Calculated properties

When free holes in AgCd₂AlTe₄ in I4̄2m, #121 is calculated with HSE06 + SOC, the S (600 K, doping 1e+18 cm⁻³) is 578 μV K⁻¹, the S (600 K, doping 1e+19 cm⁻³) is 382 μV K⁻¹, the S (600 K, doping 1e+20 cm⁻³) is 198 μV K⁻¹ and the S (600 K, doping 1e+21 cm⁻³) is 69 μV K⁻¹.
We ran HSE06 + SOC on free holes in ordered CdTe₀.₅S₀.₅ in I4̄2d, #122 and found that its S (600 K, doping 1e+18 cm⁻³) is 584 μV K⁻¹, its S (600 K, doping 1e+19 cm⁻³) is 390 μV K⁻¹, its S (600 K, doping 1e+20 cm⁻³) is 216 μV K⁻¹ and its S (600 K, doping 1e+21 cm⁻³) is 88 μV K⁻¹.
When holes in BiInF6 in R-3 is calculated with HSE06 + SOC, the S (600 K, doping 1e+18 cm⁻³) is 760 μV K⁻¹, the S (600 K, doping 1e+19 cm⁻³) is 561 μV K⁻¹, the S (600 K, doping 1e+20 cm⁻³) is 364 μV K⁻¹ and the S (600 K, doping 1e+21 cm⁻³) is 168 μV K⁻¹.
We ran r2SCAN + SOC on free holes in SrZrSi₃O₉ in P6̄c2, #188 and found that its S (600 K, doping 1e+18 cm⁻³) is 768 μV K⁻¹, its S (600 K, doping 1e+19 cm⁻³) is 569 μV K⁻¹, its S (600 K, doping 1e+20 cm⁻³) is 371 μV K⁻¹ and its S (600 K, doping 1e+21 cm⁻³) is 174 μV K⁻¹.